Mg2TeO5 [C2/c]
functional: r²SCAN
frequency of the most intense Raman mode above 50 cm⁻¹: 756 cm-1
Raman efficiency of the most intense line above 50 cm⁻¹: 252.3 10⁻⁹ per cm and steradian
total Raman dS/dΩ (non-LO modes with ω > 50 cm⁻¹): 438.1 10⁻⁹ per cm and steradian
area of the most intense Raman band as a percentage of the total spectral area: 58 %
highest zone-centre vibrational wavenumber excluding the longitudinal-optical (LO) shift: 768 cm-1